Relaxed structures from a DFT study of acetic acid adsorbed on bare ZrN(100)

They can include metastable forms and reference structures, such as a clean host or a free molecule. Learned potentials proposed many of the starting structures, and made any amorphous part.

A slab (C2H4N52O2Zr52), relaxed in r2SCAN+rVV10 with the first 52 atoms held:
112
Lattice="11.6696 0 0 0 11.6696 0 0 0 28" pbc="T T F"
N 0 0 5
Zr 2.244 0.449 5
N 4.488 0.898 5
Zr 6.732 1.347 5
N 8.977 1.795 5
Zr 11.221 2.244 5
N 1.795 2.693 5
Zr 4.04 3.142 5
N 6.284 3.591 5
Zr 8.528 4.04 5
N 10.772 4.488 5
Zr 1.347 4.937 5
N 3.591 5.386 5
Zr 5.835 5.835 5
N 8.079 6.284 5
Zr 10.323 6.732 5
N 0.898 7.181 5
Zr 3.142 7.63 5
N 5.386 8.079 5
Zr 7.63 8.528 5
N 9.874 8.977 5
Zr 0.449 9.425 5
N 2.693 9.874 5
Zr 4.937 10.323 5
N 7.181 10.772 5
Zr 9.425 11.221 5
Zr 0 0 7.289
N 2.244 0.449 7.289
Zr 4.488 0.898 7.289
N 6.732 1.347 7.289
Zr 8.977 1.795 7.289
N 11.221 2.244 7.289
Zr 1.795 2.693 7.289
N 4.04 3.142 7.289
Zr 6.284 3.591 7.289
N 8.528 4.04 7.289
Zr 10.772 4.488 7.289
N 1.347 4.937 7.289
Zr 3.591 5.386 7.289
N 5.835 5.835 7.289
Zr 8.079 6.284 7.289
N 10.323 6.732 7.289
Zr 0.898 7.181 7.289
N 3.142 7.63 7.289
Zr 5.386 8.079 7.289
N 7.63 8.528 7.289
Zr 9.874 8.977 7.289
N 0.449 9.425 7.289
Zr 2.693 9.874 7.289
N 4.937 10.323 7.289
Zr 7.181 10.772 7.289
N 9.425 11.221 7.289
Zr 1.33 4.92 9.531
N 0.001 0.004 9.625
Zr 2.237 0.467 9.591
N 4.48 0.9 9.619
Zr 6.726 1.346 9.585
N 8.985 1.795 9.618
Zr 11.235 2.26 9.577
Zr 4.018 3.133 9.579
N 6.276 3.59 9.612
Zr 8.536 4.04 9.578
N 10.778 4.483 9.633
N 3.586 5.387 9.611
Zr 5.847 5.837 9.576
N 8.09 6.283 9.611
Zr 10.334 6.72 9.582
Zr 3.132 7.634 9.589
N 5.382 8.078 9.603
Zr 7.631 8.527 9.584
N 9.881 8.966 9.618
Zr 0.451 9.415 9.587
N 2.685 9.881 9.623
Zr 4.931 10.324 9.588
N 7.179 10.772 9.606
Zr 9.426 11.217 9.586
N 1.793 2.695 9.678
N 0.896 7.173 9.667
N 1.396 4.962 11.628
Zr 4.485 0.898 11.784
Zr 8.96 1.783 11.775
Zr 6.29 3.592 11.77
Zr 3.611 5.398 11.758
Zr 8.067 6.283 11.776
Zr 5.387 8.08 11.771
Zr 9.877 8.975 11.78
Zr 2.687 9.858 11.785
Zr 7.18 10.769 11.775
Zr 11.665 11.668 11.779
N 2.234 0.47 11.916
N 6.722 1.345 11.923
N 11.208 2.226 11.854
N 4.028 3.149 11.897
N 8.531 4.037 11.929
Zr 10.745 4.484 11.918
N 5.84 5.833 11.919
N 10.318 6.726 11.885
Zr 0.909 7.123 11.915
N 3.139 7.618 11.93
N 7.631 8.526 11.918
N 0.448 9.406 11.923
N 4.931 10.326 11.922
N 9.424 11.216 11.921
Zr 1.779 2.767 12.062
O 1.356 3.621 13.901
C 0.298 4.525 13.996
O 0.869 5.981 14.029
H 1.461 6.054 14.793
C 11.297 4.364 15.342
H 10.849 3.369 15.402
H 10.515 5.112 15.487
H 0.357 4.443 16.164

A slab (C2H4N52O2Zr52), relaxed in r2SCAN+rVV10 with the first 52 atoms held:
112
Lattice="11.6696 0 0 0 11.6696 0 0 0 28" pbc="T T F"
N 0 0 5
Zr 2.244 0.449 5
N 4.488 0.898 5
Zr 6.732 1.347 5
N 8.977 1.795 5
Zr 11.221 2.244 5
N 1.795 2.693 5
Zr 4.04 3.142 5
N 6.284 3.591 5
Zr 8.528 4.04 5
N 10.772 4.488 5
Zr 1.347 4.937 5
N 3.591 5.386 5
Zr 5.835 5.835 5
N 8.079 6.284 5
Zr 10.323 6.732 5
N 0.898 7.181 5
Zr 3.142 7.63 5
N 5.386 8.079 5
Zr 7.63 8.528 5
N 9.874 8.977 5
Zr 0.449 9.425 5
N 2.693 9.874 5
Zr 4.937 10.323 5
N 7.181 10.772 5
Zr 9.425 11.221 5
Zr 0 0 7.289
N 2.244 0.449 7.289
Zr 4.488 0.898 7.289
N 6.732 1.347 7.289
Zr 8.977 1.795 7.289
N 11.221 2.244 7.289
Zr 1.795 2.693 7.289
N 4.04 3.142 7.289
Zr 6.284 3.591 7.289
N 8.528 4.04 7.289
Zr 10.772 4.488 7.289
N 1.347 4.937 7.289
Zr 3.591 5.386 7.289
N 5.835 5.835 7.289
Zr 8.079 6.284 7.289
N 10.323 6.732 7.289
Zr 0.898 7.181 7.289
N 3.142 7.63 7.289
Zr 5.386 8.079 7.289
N 7.63 8.528 7.289
Zr 9.874 8.977 7.289
N 0.449 9.425 7.289
Zr 2.693 9.874 7.289
N 4.937 10.323 7.289
Zr 7.181 10.772 7.289
N 9.425 11.221 7.289
N 11.668 0.002 9.601
Zr 2.249 0.447 9.573
N 4.487 0.898 9.602
Zr 6.724 1.349 9.575
N 8.978 1.797 9.604
Zr 11.222 2.259 9.579
N 1.794 2.702 9.607
Zr 4.041 3.133 9.574
N 6.29 3.592 9.601
Zr 8.54 4.047 9.585
N 10.771 4.489 9.645
Zr 1.332 4.945 9.573
N 3.584 5.387 9.606
Zr 5.841 5.833 9.584
N 8.087 6.288 9.603
Zr 10.33 6.728 9.578
N 0.896 7.177 9.645
Zr 3.126 7.632 9.579
N 5.376 8.079 9.598
Zr 7.631 8.53 9.582
N 9.877 8.97 9.605
Zr 0.45 9.41 9.586
N 2.689 9.872 9.604
Zr 4.933 10.331 9.575
N 7.178 10.774 9.598
Zr 9.422 11.217 9.585
Zr 0.004 0.018 11.766
Zr 4.488 0.899 11.772
Zr 8.966 1.778 11.773
Zr 1.815 2.682 11.765
Zr 6.28 3.581 11.768
N 1.37 4.92 11.831
Zr 3.619 5.375 11.766
Zr 7.966 6.275 11.76
Zr 5.367 8.088 11.766
Zr 9.849 9.087 11.761
Zr 2.688 9.891 11.771
Zr 7.165 10.774 11.768
N 2.252 0.446 11.917
N 6.723 1.348 11.913
N 11.227 2.243 11.923
N 4.04 3.131 11.915
N 8.524 4.045 11.906
Zr 10.793 4.391 11.886
N 5.821 5.83 11.942
N 10.282 6.76 11.924
Zr 0.996 7.191 11.885
N 3.143 7.632 11.92
N 7.622 8.535 11.916
N 0.444 9.426 11.911
N 4.933 10.332 11.913
N 9.415 11.239 11.937
H 10.374 6.698 12.942
O 11.08 4.881 14.076
O 0.651 6.749 14.075
C 0.161 5.729 14.642
H 1.433 4.913 16.117
C 0.51 5.5 16.087
H 11.402 4.928 16.588
H 0.698 6.443 16.593

A slab (C2H4N52O2Zr52), relaxed in r2SCAN+rVV10 with the first 52 atoms held:
112
Lattice="11.6696 0 0 0 11.6696 0 0 0 28" pbc="T T F"
N 0 0 5
Zr 2.244 0.449 5
N 4.488 0.898 5
Zr 6.732 1.347 5
N 8.977 1.795 5
Zr 11.221 2.244 5
N 1.795 2.693 5
Zr 4.04 3.142 5
N 6.284 3.591 5
Zr 8.528 4.04 5
N 10.772 4.488 5
Zr 1.347 4.937 5
N 3.591 5.386 5
Zr 5.835 5.835 5
N 8.079 6.284 5
Zr 10.323 6.732 5
N 0.898 7.181 5
Zr 3.142 7.63 5
N 5.386 8.079 5
Zr 7.63 8.528 5
N 9.874 8.977 5
Zr 0.449 9.425 5
N 2.693 9.874 5
Zr 4.937 10.323 5
N 7.181 10.772 5
Zr 9.425 11.221 5
Zr 0 0 7.289
N 2.244 0.449 7.289
Zr 4.488 0.898 7.289
N 6.732 1.347 7.289
Zr 8.977 1.795 7.289
N 11.221 2.244 7.289
Zr 1.795 2.693 7.289
N 4.04 3.142 7.289
Zr 6.284 3.591 7.289
N 8.528 4.04 7.289
Zr 10.772 4.488 7.289
N 1.347 4.937 7.289
Zr 3.591 5.386 7.289
N 5.835 5.835 7.289
Zr 8.079 6.284 7.289
N 10.323 6.732 7.289
Zr 0.898 7.181 7.289
N 3.142 7.63 7.289
Zr 5.386 8.079 7.289
N 7.63 8.528 7.289
Zr 9.874 8.977 7.289
N 0.449 9.425 7.289
Zr 2.693 9.874 7.289
N 4.937 10.323 7.289
Zr 7.181 10.772 7.289
N 9.425 11.221 7.289
N 0.003 0 9.622
Zr 2.246 0.449 9.58
N 4.488 0.9 9.6
Zr 6.731 1.347 9.582
N 8.981 1.798 9.611
Zr 11.216 2.271 9.571
N 1.788 2.709 9.622
Zr 4.035 3.144 9.585
N 6.292 3.593 9.61
Zr 8.55 4.042 9.573
Zr 1.311 4.96 9.587
N 3.572 5.389 9.625
Zr 5.83 5.834 9.578
N 8.092 6.28 9.62
Zr 10.353 6.707 9.575
Zr 3.12 7.627 9.568
N 5.376 8.077 9.612
Zr 7.636 8.529 9.583
N 9.882 8.959 9.628
Zr 0.459 9.395 9.577
N 2.692 9.87 9.612
Zr 4.943 10.324 9.579
N 7.186 10.773 9.601
Zr 9.428 11.22 9.584
N 10.772 4.486 9.662
N 0.894 7.181 9.678
Zr 4.493 0.905 11.77
Zr 8.973 1.784 11.771
Zr 1.805 2.682 11.773
Zr 6.269 3.588 11.768
Zr 3.604 5.389 11.778
Zr 8.061 6.284 11.769
N 10.276 6.71 11.788
N 3.171 7.643 11.834
Zr 5.399 8.081 11.768
Zr 9.87 8.98 11.781
Zr 2.708 9.889 11.767
Zr 7.186 10.768 11.771
Zr 0.002 11.665 11.768
N 2.244 0.449 11.92
N 6.735 1.348 11.917
N 11.225 2.236 11.854
N 4.034 3.143 11.926
N 8.52 4.036 11.865
N 1.339 4.937 11.865
N 5.829 5.835 11.921
N 7.638 8.525 11.928
N 0.46 9.441 11.876
N 4.941 10.323 11.916
N 9.433 11.223 11.924
Zr 10.762 4.487 12.088
Zr 0.896 7.198 12.097
O 10.731 4.437 14.094
O 1.556 7.049 14.254
C 0.327 7.307 14.252
H 11.429 4.483 14.748
H 10.375 6.753 15.474
C 11.25 7.404 15.536
H 10.875 8.426 15.647
H 0.194 7.144 16.404

A slab (C2H4N52O2Zr52), relaxed in r2SCAN+rVV10 with the first 52 atoms held:
112
Lattice="11.6696 0 0 0 11.6696 0 0 0 28" pbc="T T F"
N 0 0 5
Zr 2.244 0.449 5
N 4.488 0.898 5
Zr 6.732 1.347 5
N 8.977 1.795 5
Zr 11.221 2.244 5
N 1.795 2.693 5
Zr 4.04 3.142 5
N 6.284 3.591 5
Zr 8.528 4.04 5
N 10.772 4.488 5
Zr 1.347 4.937 5
N 3.591 5.386 5
Zr 5.835 5.835 5
N 8.079 6.284 5
Zr 10.323 6.732 5
N 0.898 7.181 5
Zr 3.142 7.63 5
N 5.386 8.079 5
Zr 7.63 8.528 5
N 9.874 8.977 5
Zr 0.449 9.425 5
N 2.693 9.874 5
Zr 4.937 10.323 5
N 7.181 10.772 5
Zr 9.425 11.221 5
Zr 0 0 7.289
N 2.244 0.449 7.289
Zr 4.488 0.898 7.289
N 6.732 1.347 7.289
Zr 8.977 1.795 7.289
N 11.221 2.244 7.289
Zr 1.795 2.693 7.289
N 4.04 3.142 7.289
Zr 6.284 3.591 7.289
N 8.528 4.04 7.289
Zr 10.772 4.488 7.289
N 1.347 4.937 7.289
Zr 3.591 5.386 7.289
N 5.835 5.835 7.289
Zr 8.079 6.284 7.289
N 10.323 6.732 7.289
Zr 0.898 7.181 7.289
N 3.142 7.63 7.289
Zr 5.386 8.079 7.289
N 7.63 8.528 7.289
Zr 9.874 8.977 7.289
N 0.449 9.425 7.289
Zr 2.693 9.874 7.289
N 4.937 10.323 7.289
Zr 7.181 10.772 7.289
N 9.425 11.221 7.289
Zr 2.245 0.433 9.586
N 4.484 0.896 9.604
Zr 6.728 1.354 9.575
N 8.973 1.797 9.599
Zr 11.217 2.241 9.585
N 1.794 2.695 9.601
Zr 4.044 3.14 9.573
N 6.282 3.591 9.602
Zr 8.52 4.042 9.575
N 10.773 4.489 9.604
Zr 1.347 4.951 9.579
N 3.59 5.395 9.607
Zr 5.836 5.826 9.574
N 8.086 6.285 9.601
Zr 10.335 6.74 9.585
N 0.897 7.182 9.645
Zr 3.127 7.638 9.573
N 5.38 8.08 9.606
Zr 7.636 8.526 9.584
N 9.883 8.981 9.603
Zr 0.455 9.421 9.578
N 2.691 9.87 9.645
Zr 4.921 10.325 9.579
N 7.171 10.772 9.598
Zr 9.426 11.223 9.582
N 0.002 11.663 9.605
Zr 11.644 0.11 11.761
Zr 4.484 0.915 11.771
Zr 8.96 1.797 11.768
Zr 1.799 2.711 11.766
Zr 6.284 3.591 11.772
Zr 10.761 4.471 11.773
Zr 3.611 5.375 11.765
Zr 8.075 6.274 11.768
N 3.165 7.613 11.831
Zr 5.414 8.068 11.766
Zr 9.762 8.968 11.76
Zr 7.162 10.781 11.766
N 2.239 0.449 11.911
N 6.728 1.356 11.913
N 11.21 2.262 11.937
N 4.047 3.139 11.917
N 8.518 4.041 11.913
N 1.353 4.936 11.923
N 5.835 5.824 11.915
N 10.32 6.737 11.906
Zr 0.919 7.083 11.885
N 7.616 8.523 11.942
N 0.407 9.452 11.924
Zr 2.791 9.884 11.885
N 4.938 10.325 11.92
N 9.417 11.228 11.916
H 0.503 9.392 12.943
O 1.207 7.57 14.076
O 2.446 9.44 14.075
C 1.962 8.415 14.641
H 3.285 7.649 16.097
C 2.327 8.178 16.079
H 1.586 7.556 16.573
H 2.464 9.123 16.602

A slab (C2H4N52O2Zr52), relaxed in r2SCAN+rVV10 with the first 52 atoms held:
112
Lattice="11.6696 0 0 0 11.6696 0 0 0 28" pbc="T T F"
N 0 0 5
Zr 2.244 0.449 5
N 4.488 0.898 5
Zr 6.732 1.347 5
N 8.977 1.795 5
Zr 11.221 2.244 5
N 1.795 2.693 5
Zr 4.04 3.142 5
N 6.284 3.591 5
Zr 8.528 4.04 5
N 10.772 4.488 5
Zr 1.347 4.937 5
N 3.591 5.386 5
Zr 5.835 5.835 5
N 8.079 6.284 5
Zr 10.323 6.732 5
N 0.898 7.181 5
Zr 3.142 7.63 5
N 5.386 8.079 5
Zr 7.63 8.528 5
N 9.874 8.977 5
Zr 0.449 9.425 5
N 2.693 9.874 5
Zr 4.937 10.323 5
N 7.181 10.772 5
Zr 9.425 11.221 5
Zr 0 0 7.289
N 2.244 0.449 7.289
Zr 4.488 0.898 7.289
N 6.732 1.347 7.289
Zr 8.977 1.795 7.289
N 11.221 2.244 7.289
Zr 1.795 2.693 7.289
N 4.04 3.142 7.289
Zr 6.284 3.591 7.289
N 8.528 4.04 7.289
Zr 10.772 4.488 7.289
N 1.347 4.937 7.289
Zr 3.591 5.386 7.289
N 5.835 5.835 7.289
Zr 8.079 6.284 7.289
N 10.323 6.732 7.289
Zr 0.898 7.181 7.289
N 3.142 7.63 7.289
Zr 5.386 8.079 7.289
N 7.63 8.528 7.289
Zr 9.874 8.977 7.289
N 0.449 9.425 7.289
Zr 2.693 9.874 7.289
N 4.937 10.323 7.289
Zr 7.181 10.772 7.289
N 9.425 11.221 7.289
N 0 0.001 9.622
Zr 2.271 0.454 9.576
N 4.494 0.898 9.619
Zr 6.72 1.331 9.58
Zr 11.21 2.243 9.583
N 1.793 2.689 9.618
Zr 4.043 3.117 9.579
N 6.282 3.58 9.627
Zr 8.53 4.023 9.584
N 10.769 4.483 9.61
Zr 1.346 4.937 9.584
N 3.594 5.377 9.61
Zr 5.836 5.835 9.583
N 8.078 6.282 9.61
Zr 10.323 6.727 9.582
N 0.899 7.181 9.604
Zr 3.143 7.635 9.584
N 5.387 8.092 9.615
Zr 7.626 8.541 9.582
N 9.873 8.987 9.614
Zr 0.452 9.423 9.584
N 2.704 9.881 9.618
Zr 4.946 10.352 9.583
Zr 9.407 11.232 9.567
N 8.966 1.791 9.653
N 7.182 10.776 9.655
N 6.712 1.357 11.81
Zr 1.795 2.696 11.78
Zr 6.278 3.6 11.783
Zr 10.769 4.488 11.777
Zr 3.59 5.393 11.77
Zr 8.076 6.285 11.77
Zr 0.902 7.181 11.773
Zr 5.387 8.071 11.775
Zr 9.885 8.969 11.77
Zr 2.693 9.871 11.781
N 9.449 11.208 11.821
Zr 0.007 11.666 11.77
N 2.242 0.449 11.879
Zr 8.978 1.789 11.921
N 11.219 2.237 11.909
N 4.035 3.154 11.87
N 8.524 4.034 11.904
N 1.347 4.937 11.916
N 5.834 5.834 11.922
N 10.324 6.727 11.919
N 3.143 7.635 11.921
N 7.635 8.531 11.905
N 0.451 9.425 11.919
N 4.943 10.323 11.881
Zr 7.187 10.769 11.927
Zr 4.476 0.909 12.005
H 4.481 1.013 13.948
O 8.624 1.423 14.074
O 7.485 11.162 14.064
C 7.959 0.51 14.647
C 7.686 0.643 16.115
H 6.616 0.837 16.23
H 8.258 1.457 16.553
H 7.901 11.372 16.622

A slab (C2H4N52O2Zr52), relaxed in rev-vdW-DF2 with the first 52 atoms held:
112
Lattice="11.6754 0 0 0 11.6754 0 0 0 28.014" pbc="T T F"
N 0 0 5.003
Zr 2.245 0.449 5.003
N 4.49 0.898 5.003
Zr 6.735 1.348 5.003
N 8.982 1.796 5.003
Zr 11.227 2.245 5.003
N 1.796 2.694 5.003
Zr 4.042 3.144 5.003
N 6.287 3.593 5.003
Zr 8.532 4.042 5.003
N 10.777 4.49 5.003
Zr 1.348 4.939 5.003
N 3.593 5.389 5.003
Zr 5.838 5.838 5.003
N 8.083 6.287 5.003
Zr 10.328 6.735 5.003
N 0.898 7.185 5.003
Zr 3.144 7.634 5.003
N 5.389 8.083 5.003
Zr 7.634 8.532 5.003
N 9.879 8.982 5.003
Zr 0.449 9.43 5.003
N 2.694 9.879 5.003
Zr 4.939 10.328 5.003
N 7.185 10.777 5.003
Zr 9.43 11.227 5.003
Zr 0 0 7.293
N 2.245 0.449 7.293
Zr 4.49 0.898 7.293
N 6.735 1.348 7.293
Zr 8.982 1.796 7.293
N 11.227 2.245 7.293
Zr 1.796 2.694 7.293
N 4.042 3.144 7.293
Zr 6.287 3.593 7.293
N 8.532 4.042 7.293
Zr 10.777 4.49 7.293
N 1.348 4.939 7.293
Zr 3.593 5.389 7.293
N 5.838 5.838 7.293
Zr 8.083 6.287 7.293
N 10.328 6.735 7.293
Zr 0.898 7.185 7.293
N 3.144 7.634 7.293
Zr 5.389 8.083 7.293
N 7.634 8.532 7.293
Zr 9.879 8.982 7.293
N 0.449 9.43 7.293
Zr 2.694 9.879 7.293
N 4.939 10.328 7.293
Zr 7.185 10.777 7.293
N 9.43 11.227 7.293
Zr 1.331 4.923 9.536
N 0 0.003 9.628
Zr 2.238 0.467 9.594
N 4.483 0.9 9.623
Zr 6.73 1.347 9.585
N 8.988 1.796 9.622
Zr 11.24 2.261 9.583
Zr 4.02 3.135 9.584
N 6.28 3.592 9.618
Zr 8.542 4.042 9.58
N 10.784 4.486 9.631
N 3.589 5.389 9.613
Zr 5.848 5.839 9.577
N 8.092 6.286 9.617
Zr 10.34 6.723 9.587
Zr 3.131 7.636 9.591
N 5.385 8.082 9.611
Zr 7.635 8.531 9.585
N 9.885 8.973 9.622
Zr 0.451 9.419 9.59
N 2.687 9.885 9.627
Zr 4.933 10.329 9.588
N 7.183 10.777 9.613
Zr 9.431 11.224 9.587
N 1.793 2.696 9.68
N 0.897 7.177 9.666
N 1.395 4.966 11.639
Zr 11.671 -0.001 11.784
Zr 4.486 0.898 11.789
Zr 8.967 1.786 11.781
Zr 6.291 3.594 11.776
Zr 3.61 5.398 11.762
Zr 8.074 6.286 11.782
Zr 5.389 8.084 11.778
Zr 9.883 8.978 11.786
Zr 2.688 9.865 11.79
Zr 7.183 10.775 11.782
N 2.235 0.467 11.919
N 6.726 1.346 11.921
N 11.212 2.227 11.862
N 4.033 3.151 11.901
N 8.533 4.038 11.93
Zr 10.752 4.488 11.915
N 5.843 5.836 11.917
N 10.322 6.73 11.892
Zr 0.908 7.127 11.916
N 3.143 7.623 11.93
N 7.633 8.531 11.917
N 0.448 9.412 11.925
N 4.934 10.33 11.921
N 9.428 11.222 11.919
Zr 1.781 2.764 12.059
O 1.355 3.621 13.905
C 0.299 4.532 14.006
O 0.87 5.991 14.043
H 1.471 6.069 14.815
C 11.289 4.364 15.348
H 10.843 3.359 15.406
H 10.496 5.113 15.488
H 0.341 4.451 16.182

A slab (C2H4N52O2Zr52), relaxed in vdW-DF2 with the first 52 atoms held:
112
Lattice="11.9497 0 0 0 11.9497 0 0 0 28.672" pbc="T T F"
N 0 0 5.12
Zr 2.298 0.46 5.12
N 4.596 0.92 5.12
Zr 6.894 1.379 5.12
N 9.192 1.838 5.12
Zr 11.49 2.298 5.12
N 1.838 2.758 5.12
Zr 4.137 3.217 5.12
N 6.435 3.677 5.12
Zr 8.733 4.137 5.12
N 11.03 4.596 5.12
Zr 1.379 5.056 5.12
N 3.677 5.515 5.12
Zr 5.975 5.975 5.12
N 8.273 6.435 5.12
Zr 10.571 6.894 5.12
N 0.92 7.353 5.12
Zr 3.217 7.813 5.12
N 5.515 8.273 5.12
Zr 7.813 8.733 5.12
N 10.111 9.192 5.12
Zr 0.46 9.651 5.12
N 2.758 10.111 5.12
Zr 5.056 10.571 5.12
N 7.353 11.03 5.12
Zr 9.651 11.49 5.12
Zr 0 0 7.464
N 2.298 0.46 7.464
Zr 4.596 0.92 7.464
N 6.894 1.379 7.464
Zr 9.192 1.838 7.464
N 11.49 2.298 7.464
Zr 1.838 2.758 7.464
N 4.137 3.217 7.464
Zr 6.435 3.677 7.464
N 8.733 4.137 7.464
Zr 11.03 4.596 7.464
N 1.379 5.056 7.464
Zr 3.677 5.515 7.464
N 5.975 5.975 7.464
Zr 8.273 6.435 7.464
N 10.571 6.894 7.464
Zr 0.92 7.353 7.464
N 3.217 7.813 7.464
Zr 5.515 8.273 7.464
N 7.813 8.733 7.464
Zr 10.111 9.192 7.464
N 0.46 9.651 7.464
Zr 2.758 10.111 7.464
N 5.056 10.571 7.464
Zr 7.353 11.03 7.464
N 9.651 11.49 7.464
Zr 2.294 0.478 9.816
Zr 6.887 1.38 9.808
Zr 11.501 2.329 9.807
Zr 4.112 3.214 9.819
Zr 8.755 4.142 9.82
Zr 1.352 5.076 9.833
Zr 5.98 5.974 9.806
Zr 10.607 6.874 9.819
Zr 3.188 7.807 9.804
Zr 7.819 8.73 9.811
Zr 0.467 9.613 9.802
Zr 5.058 10.572 9.814
N 7.354 11.03 9.849
Zr 9.647 11.489 9.812
N 4.59 0.922 9.857
N 9.201 1.841 9.866
N 1.831 2.773 9.903
N 6.432 3.679 9.86
N 11.038 4.592 9.865
N 3.669 5.516 9.867
N 8.29 6.435 9.872
N 0.919 7.352 9.89
N 5.504 8.269 9.862
N 10.119 9.178 9.865
N 2.752 10.115 9.863
N 0.001 11.945 9.874
Zr 4.598 0.925 12.075
Zr 9.18 1.826 12.07
N 11.469 2.245 12.061
Zr 6.439 3.681 12.068
N 1.418 5.115 12.056
Zr 3.693 5.518 12.064
Zr 8.258 6.432 12.078
N 3.224 7.82 12.124
Zr 5.53 8.277 12.066
Zr 10.103 9.192 12.067
N 0.46 9.644 12.13
Zr 2.764 10.119 12.063
Zr 7.352 11.026 12.069
Zr 11.944 11.947 12.062
N 2.293 0.463 12.193
N 6.89 1.378 12.183
Zr 1.833 2.748 12.241
N 4.13 3.221 12.19
N 8.728 4.133 12.198
Zr 11.017 4.583 12.249
N 5.977 5.978 12.187
N 10.575 6.887 12.157
N 7.817 8.732 12.189
N 5.054 10.57 12.185
N 9.653 11.486 12.186
Zr 0.929 7.355 12.445
O 1.082 3.275 14.302
C 0.008 3.988 14.398
O 0.988 7.415 14.453
H 0.911 6.89 15.256
C 11.547 4.307 15.828
H 11.094 5.301 15.892
H 10.77 3.593 16.133
H 0.434 4.219 16.53

A slab (C2H4N52O2Zr52), relaxed in rev-vdW-DF2 with the first 52 atoms held:
112
Lattice="11.6754 0 0 0 11.6754 0 0 0 28.014" pbc="T T F"
N 0 0 5.003
Zr 2.245 0.449 5.003
N 4.49 0.898 5.003
Zr 6.735 1.348 5.003
N 8.982 1.796 5.003
Zr 11.227 2.245 5.003
N 1.796 2.694 5.003
Zr 4.042 3.144 5.003
N 6.287 3.593 5.003
Zr 8.532 4.042 5.003
N 10.777 4.49 5.003
Zr 1.348 4.939 5.003
N 3.593 5.389 5.003
Zr 5.838 5.838 5.003
N 8.083 6.287 5.003
Zr 10.328 6.735 5.003
N 0.898 7.185 5.003
Zr 3.144 7.634 5.003
N 5.389 8.083 5.003
Zr 7.634 8.532 5.003
N 9.879 8.982 5.003
Zr 0.449 9.43 5.003
N 2.694 9.879 5.003
Zr 4.939 10.328 5.003
N 7.185 10.777 5.003
Zr 9.43 11.227 5.003
Zr 0 0 7.293
N 2.245 0.449 7.293
Zr 4.49 0.898 7.293
N 6.735 1.348 7.293
Zr 8.982 1.796 7.293
N 11.227 2.245 7.293
Zr 1.796 2.694 7.293
N 4.042 3.144 7.293
Zr 6.287 3.593 7.293
N 8.532 4.042 7.293
Zr 10.777 4.49 7.293
N 1.348 4.939 7.293
Zr 3.593 5.389 7.293
N 5.838 5.838 7.293
Zr 8.083 6.287 7.293
N 10.328 6.735 7.293
Zr 0.898 7.185 7.293
N 3.144 7.634 7.293
Zr 5.389 8.083 7.293
N 7.634 8.532 7.293
Zr 9.879 8.982 7.293
N 0.449 9.43 7.293
Zr 2.694 9.879 7.293
N 4.939 10.328 7.293
Zr 7.185 10.777 7.293
N 9.43 11.227 7.293
N 0.001 0.001 9.624
Zr 2.272 0.454 9.58
N 4.497 0.899 9.618
Zr 6.724 1.331 9.585
Zr 11.216 2.243 9.586
N 1.794 2.691 9.621
Zr 4.046 3.118 9.583
N 6.286 3.583 9.628
Zr 8.534 4.024 9.586
N 10.775 4.486 9.616
Zr 1.347 4.939 9.585
N 3.595 5.381 9.615
Zr 5.839 5.838 9.583
N 8.082 6.285 9.617
Zr 10.328 6.731 9.583
N 0.9 7.185 9.611
Zr 3.145 7.639 9.584
N 5.389 8.094 9.619
Zr 7.63 8.547 9.585
N 9.878 8.99 9.618
Zr 0.452 9.429 9.585
N 2.704 9.885 9.622
Zr 4.948 10.357 9.588
Zr 9.412 11.238 9.573
N 8.971 1.792 9.65
N 7.185 10.781 9.652
N 6.716 1.359 11.818
Zr 1.797 2.696 11.785
Zr 6.281 3.599 11.787
Zr 10.775 4.489 11.783
Zr 3.592 5.394 11.776
Zr 8.081 6.287 11.777
Zr 0.902 7.185 11.779
Zr 5.39 8.078 11.781
Zr 9.888 8.975 11.775
Zr 2.696 9.878 11.786
N 9.455 11.213 11.828
Zr 0.006 11.672 11.774
N 2.242 0.449 11.884
Zr 8.982 1.788 11.922
N 11.226 2.239 11.912
N 4.036 3.157 11.876
N 8.529 4.038 11.906
N 1.348 4.94 11.916
N 5.837 5.838 11.92
N 10.329 6.731 11.918
N 3.145 7.638 11.919
N 7.639 8.533 11.907
N 0.451 9.429 11.918
N 4.944 10.327 11.888
Zr 7.191 10.776 11.927
Zr 4.478 0.909 12
H 4.479 1.017 13.952
O 8.629 1.431 14.083
O 7.48 11.166 14.072
C 7.95 0.518 14.66
C 7.641 0.679 16.123
H 6.616 1.079 16.193
H 8.333 1.379 16.602
H 7.649 11.381 16.628
